With DFT (r2SCAN), we obtain for substitutional Er on the Ni site at the NiSi(010)/Si(001) interface (1.69×10¹⁴ atoms/cm²) (remark: another sort of site lies lower; a lone dopant may differ; an idealized interface; this method failed its lab check) a relative energy (Si site in bulk-like NiSi vs. main interface site) of 0.51 eV.